Computed values

- cyclo[C(CH₂CH₂)CH(O)CHCHCHCH]_ad + O_ad → cyclo[C(CHCH₂)CH(O)CHCHCHCH]_ad + OH_ad on the (101̄5) surface of Ru: rev-vdW-DF2 (remark: this method missed its lab check; a lower path, on which other bonds change too, may exist) activation barrier with respect to the separately adsorbed reactants 1.68 eV
- reaction Mo(CH2CHCH2)Cp(CO)2* + O* → Mo(cyclo[CCHCHCHCH])(CH2CHCH2)(CO)2* + OH* on Mo(321): rev-vdW-DF2 (remark: this method missed its lab check; the barrier may be far too high, as the path may not begin at the reactant's lowest pose) activation barrier with respect to the separately adsorbed reactants 3.15 eV
- CHC(CF₃)O* + O* → CC(CF₃)O* + OH* on Rh(111): RPBE//rev-vdW-DF2 activation barrier with respect to the separately adsorbed reactants 1.46 eV
- cyclo[CCH₂CH₂CHCCHCH₂CH]_ad + O_ad → cyclo[CCCH₂CH₂CCHCH₂CH]_ad + OH_ad on the (111) surface of Ir: optB88-vdW//rev-vdW-DF2 (remark: the same calculation in rev-vdW-DF2 missed its lab check) activation barrier with respect to the separately adsorbed reactants 1.38 eV